RPBE predicts that Cl on the Si site at the Σ11 (113)[1-10] symmetric tilt grain boundary in fluorite CoSi$_{2}$ (Γ = 1/0.94 atoms/nm²) (remark: not checked against measurements) has a segregation energy from a substitutional site in bulk CoSi2 (negative if bound) (most stable site) of -1.12 eV.